CaIrAl5Ga (#99) | SCAN+rVV10 (remark: doubtful: it includes the strain energy of another functional's geometry) | E_mix (ref. CaIrGa6 and CaIrAl6, both P4/mmm): -82.73 meV per atom
CaIrAl3Ga3 (P4mm) | HSE06 (remark: doubtful: it includes the strain energy of another functional's geometry) | E_mix (ref. CaIrGa6 and CaIrAl6, both P4/mmm): -24.34 meV per atom